crystal, space group, lab value, theory, result
triclinic RbMoB3O8, P1, -, DFT-r2SCAN, calculated least direct gap 2.94 eV
orthorhombic BaCa2Bi2, Cmc2_1, -, DFT-HSE06, calculated least direct gap 0.71 eV
triclinic HgGaF4, P-1, -, DFT-HSE06, calculated least direct gap 3.40 eV; calculated band gap with spin-orbit coupling 3.39 eV
orthorhombic CsPbIBr2, Imma, -, HSE06+D3, calculated least direct gap 2.44 eV; density 4.99 g/cm³; energy above competing phases 33 meV/atom
monoclinic Hg2BO3, C2/m, -, DFT-HSE06, calculated least direct gap 3.51 eV
monoclinic KAlTe2, C2/c, -, DFT-HSE06, calculated least direct gap 2.82 eV; calculated band gap with spin-orbit coupling 2.74 eV
tetragonal BaTe3, P-42_1m, -, r2SCAN+rVV10, calculated least direct gap 1.15 eV
monoclinic RbSCN, Cm, -, DFT-HSE06, calculated least direct gap 5.37 eV
cubic Hf2SnN4, Fd-3m, -, DFT-HSE06, calculated least direct gap 0.63 eV; density 9.55 g/cm³; energy above competing phases 77 meV/atom
rhombohedral Rb2KAu3As2, R-3m, -, DFT-HSE06, calculated least direct gap 1.85 eV
wurtz-stannite Ag2CdGeS4, -, "Ag2CdGeS4 (orthorhombic, Pna2_1, Pna21): band gap 2.32 eV", DFT-HSE06, calculated least direct gap 1.79 eV
scheelite-type RbReO4, -, -, DFT-HSE06, calculated least direct gap 5.82 eV